Computed values

crystal & symmetry & case & theory & remark & result \\
\hline
trigonal Ga₂B₂N₃As & P3m1 & - & rev-vdW-DF2 & - & D(E) averaged from about 0.2 eV below to about 0.2 eV above EF 0.212 states/eV per atom \\
monoclinic PdHF₆ & C2/m & +1.5% biaxial strain parallel to (001), zero out-of-plane strain & SG4 & doubtful: the average over energy may be far from the value at the Fermi level itself, and can even change the other way & D(E) averaged from about 0.2 eV below to about 0.2 eV above EF 0.777 states/eV per atom \\
NiCu3Ru5 & Imm2 & +0.5% biaxial strain in the (001) plane & r2SCAN meta-GGA & - & D(E) averaged from about 0.2 eV below to about 0.2 eV above EF 0.941 states/eV per atom; E(ε) − E(0) 0.770 meV atom⁻¹; average in-plane stress (tensile positive) 2.088 GPa \\
tetragonal LaMnTiSn₂ & I4̄m2 & - & DFT-LDA & doubtful & D(E) averaged from about 0.2 eV below to about 0.2 eV above EF 0.745 states/eV per atom; spin polarization near the Fermi level -27.76 %; c11 99.18 GPa; c12 69.75 GPa; c13 69.00 GPa; c33 143.2 GPa \\
tetragonal Sr₂NiPt₃Si₄ & P4̄m2 & - & AM05 & - & D(E) averaged from about 0.2 eV below to about 0.2 eV above EF 0.479 states/eV per atom \\
alpha-ThSi2-type LaSi2 & I41/amd & - & HISS & - & D(E) averaged from about 0.2 eV below to about 0.2 eV above EF 0.392 states/eV per atom \\
MgPd6Ga & P4/mmm & - & DFT-LDA & - & D(E) averaged from about 0.2 eV below to about 0.2 eV above EF 0.967 states/eV per atom \\
orthorhombic MgLa₃N & Pmmm & - & r2SCAN+SOC & - & D(E) averaged from about 0.2 eV below to about 0.2 eV above EF 0.974 states/eV per atom \\
tetragonal HfCr₄Al₃ & P4/mmm & - & GGA-PBEsol & - & D(E) averaged from about 0.2 eV below to about 0.2 eV above EF 0.628 states/eV per atom; spin polarization near the Fermi level -23.59 %; G_VRH 87.56 GPa; Young's modulus (Voigt–Reuss–Hill average) 216.1 GPa; c11 216.2 GPa; c12 100.3 GPa \\
LaScO & P4/nmm & - & DFT-LDA & - & D(E) averaged from about 0.2 eV below to about 0.2 eV above EF 1.325 states/eV per atom \\
hexagonal Ti & P6/mmm & uniaxially strained by +1% along [0001], zero transverse strain & GGA-PBEsol & doubtful: the average over energy may be far from the value at the Fermi level itself, and can even change the other way & D(E) averaged from about 0.2 eV below to about 0.2 eV above EF 1.001 states/eV per atom \\
rhombohedral Hf₂NbMn₃ & R3̄m & - & r2SCAN meta-GGA & - & D(E) averaged from about 0.2 eV below to about 0.2 eV above EF 0.643 states/eV per atom; spin polarization near the Fermi level -19.35 %; G_VRH 70.89 GPa; Young's modulus (Voigt–Reuss–Hill average) 177.9 GPa; c11 242.8 GPa; c12 59.74 GPa \\
NbAg3 & P4/nmm & -1.5% uniaxial strain along [001], other dimensions held & r2SCAN meta-GGA & - & D(E) averaged from about 0.2 eV below to about 0.2 eV above EF 0.422 states/eV per atom; E(ε) − E(0) 2.245 meV atom⁻¹; uniaxial stress σ (positive in tension) -2.597 GPa \\
monoclinic PdNb₂S₆ & C2/m & (010) plane strained biaxially by +1.2% & r2SCAN+D3(BJ) & - & D(E) averaged from about 0.2 eV below to about 0.2 eV above EF 0.147 states/eV per atom; E(ε) − E(0) 2.085 meV atom⁻¹; average in-plane stress (tensile positive) 1.410 GPa \\
WN & P63mc & - & HSE06 hybrid DFT & - & D(E) averaged from about 0.2 eV below to about 0.2 eV above EF 0.525 states/eV per atom; average band velocity magnitude at EF 5.516 10⁵ m/s \\
monoclinic Ni₃AlZn₂Ga & C2/m & -2.4% biaxial strain parallel to (010), zero out-of-plane strain & vdW-DF-cx & - & D(E) averaged from about 0.2 eV below to about 0.2 eV above EF 0.475 states/eV per atom \\
Ta5Nb4 & Fmmm & -2.25% uniaxial strain along [010] & optB88-vdW & - & D(E) averaged from about 0.2 eV below to about 0.2 eV above EF 1.426 states/eV per atom \\
monoclinic NbMoCr₃C₂ & Cm & - & HSE06 hybrid DFT & doubtful: the average over energy may be far from the value at the Fermi level itself, and can even change the other way & D(E) averaged from about 0.2 eV below to about 0.2 eV above EF 0.392 states/eV per atom \\
cubic Ta₄CoRh & F4̄3m & - & r2SCAN meta-GGA & not the ground state; doubtful & D(E) averaged from about 0.2 eV below to about 0.2 eV above EF 0.530 states/eV per atom; G_VRH 71.22 GPa; Young's modulus (Voigt–Reuss–Hill average) 188.7 GPa; c11 237.0 GPa; c12 150.4 GPa; c44 99.43 GPa \\
body-centered cubic V & - & +2% biaxial strain parallel to (111), zero out-of-plane strain & AM05 & - & D(E) averaged from about 0.2 eV below to about 0.2 eV above EF 1.816 states/eV per atom; average band velocity magnitude at EF 3.887 10⁵ m/s; E(ε) − E(0) 11.89 meV atom⁻¹; average in-plane stress (tensile positive) 7.342 GPa \\
Mn3Al4 & Immm & - & GGA-PBEsol & - & D(E) averaged from about 0.2 eV below to about 0.2 eV above EF 0.721 states/eV per atom; spin polarization near the Fermi level -38.22 %; max. atomic spin moment ms 2.473 μ_B \\
orthorhombic MnFe₃ & Pmma & ε_[100] = +3%, uniaxial & HSE06 hybrid DFT & - & D(E) averaged from about 0.2 eV below to about 0.2 eV above EF 0.368 states/eV per atom; spin polarization near the Fermi level -47.36 %; max. atomic spin moment ms 3.587 μ_B \\
orthorhombic Ti₂NbSb & Ama2 & (001) plane strained biaxially by -1.5% & GGA-PBEsol & - & D(E) averaged from about 0.2 eV below to about 0.2 eV above EF 1.283 states/eV per atom; E(ε) − E(0) 4.246 meV atom⁻¹; average in-plane stress (tensile positive) -2.784 GPa \\
orthorhombic MnFeCo₂Ni & Fmm2 & (001) plane strained biaxially by +1.2% & r2SCAN meta-GGA & - & D(E) averaged from about 0.2 eV below to about 0.2 eV above EF 0.800 states/eV per atom; spin polarization near the Fermi level -46.31 %; max. atomic spin moment ms 2.901 μ_B \\
IrRu4Ag & P3m1 & on the lattice of IrCo4Ag & HISS & - & D(E) averaged from about 0.2 eV below to about 0.2 eV above EF 0.596 states/eV per atom \\
orthorhombic In₂Se & Fmm2 & - & r2SCAN meta-GGA & - & D(E) averaged from about 0.2 eV below to about 0.2 eV above EF 0.236 states/eV per atom; average band velocity magnitude at EF 6.998 10⁵ m/s \\
triclinic MnAu₂Ag₆ & P1̄ & ε_[100] = -1%, uniaxial & HSE06 hybrid DFT & - & D(E) averaged from about 0.2 eV below to about 0.2 eV above EF 0.253 states/eV per atom; spin polarization near the Fermi level -7.00 %; max. atomic spin moment ms 4.545 μ_B \\
trigonal Nb₂Co₄Al₃ & P3̄m1 & - & HSEsol & - & D(E) averaged from about 0.2 eV below to about 0.2 eV above EF 0.288 states/eV per atom; spin polarization near the Fermi level 32.60 %; max. atomic spin moment ms 1.805 μ_B \\
rhombohedral Co₄PtRh₃ & R3m & using the Co₄PtMn₃ cell parameters & GGA-PBEsol & - & D(E) averaged from about 0.2 eV below to about 0.2 eV above EF 1.186 states/eV per atom; spin polarization near the Fermi level -12.65 %; max. atomic spin moment ms 1.626 μ_B \\
orthorhombic Fe₂CoCuB₄ & Imm2 & ε_[100] = -1.6%, uniaxial & GGA-PBEsol & - & D(E) averaged from about 0.2 eV below to about 0.2 eV above EF 0.529 states/eV per atom; spin polarization near the Fermi level -39.11 %; max. atomic spin moment ms 0.845 μ_B; E(ε) − E(0) 1.721 meV atom⁻¹; uniaxial stress σ (positive in tension) -4.120 GPa \\
orthorhombic TiBrI₂ & Ama2 & ε_[010] = +1%, uniaxial & DFT-LDA & doubtful: the k-mesh, or the interpolation on it, may be too coarse & D(E) averaged from about 0.2 eV below to about 0.2 eV above EF 1.155 states/eV per atom; spin polarization near the Fermi level 83.29 %; max. atomic spin moment ms 0.528 μ_B \\
rhombohedral CrCo₃S₆ & R3̄ & - & GGA-PBEsol & - & D(E) averaged from about 0.2 eV below to about 0.2 eV above EF 0.492 states/eV per atom; spin polarization near the Fermi level -24.04 %; max. atomic spin moment ms 0.745 μ_B \\